Computed values

hexagonal In3Pt2PdTi3 (P-6); MACE-MPA-0 (machine-learned potential); bulk modulus B0: 127 GPa
monoclinic ZnCa2NAs (P2_1/m); DFT (PBEsol); bulk modulus B0: 66 GPa